CuTeSeCl [P2$_1$/c, monoclinic] | r2SCAN+rVV10 | V$_{zz}$(Cu): 2.15 ×10²¹ V/m² | EFG asymmetry (Cu): 0.67 | magnitude of the Cu quadrupole coupling constant: 11.4 MHz | highest Cu NQR frequency: 6.14 MHz | V$_{zz}$(Te): -86.5 ×10²¹ V/m² | EFG asymmetry (Te): 0.40
Y$_2$Pd$_4$InSn$_3$ [P$\bar{4}$m2, tetragonal] | r²SCAN | V$_{zz}$(Y): 2.69 ×10²¹ V/m² | EFG asymmetry (Y): 0.41 | V$_{zz}$(In): -6.60 ×10²¹ V/m² | EFG asymmetry (In): 0.00 | magnitude of the In quadrupole coupling constant: 123 MHz | highest In NQR frequency: 20.5 MHz
Rb2AgCrSe4 [Fddd] | r2SCAN+rVV10 | V$_{zz}$(Cr): 2.13 ×10²¹ V/m² | EFG asymmetry (Cr): 0.14 | magnitude of the Cr quadrupole coupling constant: 7.74 MHz | highest Cr NQR frequency: 3.88 MHz | V$_{zz}$(Se): -8.99 ×10²¹ V/m² | EFG asymmetry (Se): 0.59
melilite-type Nd$_2$Be$_2$SiO$_7$ | r²SCAN | V$_{zz}$(Be): -0.47 ×10²¹ V/m² | EFG asymmetry (Be): 0.56 | magnitude of the Be quadrupole coupling constant: 0.604 MHz | highest Be NQR frequency: 0.318 MHz | V$_{zz}$(Si): 1.00 ×10²¹ V/m² | EFG asymmetry (Si): 0.00